{"compound": "the reaction RuCl* → Ru* + Cl* on Ru(0001)", "method": "optB88-vdW//rev-vdW-DF2", "remark": "this method puts whole depositions too far uphill", "surface reaction energy ΔE, each adsorbate in its own cell [eV]": -0.07}
{"compound": "pristine Mo(110)", "system": "reaction Ru(EtCp)2 → Ru(EtCp)* + EtCp* (Ru(EtCp)2 = bis(ethylcyclopentadienyl)ruthenium), 1.12 nm² cell", "method": "RPBE//r²SCAN+rVV10", "remark": "not checked against measurements", "reaction energy from the separated reactants to the adsorbed products, with the surface annealed [eV]": -1.56}